First-principles data

PBEsol gives the Fe_Mn defect (4-fold site) in Mn5NiS8 (space group #119) (on 1 of 10 sublattice sites) a ΔE_sub of 0.13 eV.
rev-vdW-DF2 gives Au4CuSn3 (space group #187) a mean density of states in a window of roughly ±0.4 eV centred on E_F of 0.401 states/eV per atom.
PBEsol predicts that the (11-20) surface of LiBaBi (space group #194) (5.0 Å thick film) has an ionization potential of 2.77 eV.
HISS gives a sheet of InSbSe3 (space group Cmc21) (2 layers) an electron effective mass of 0.29 m₀.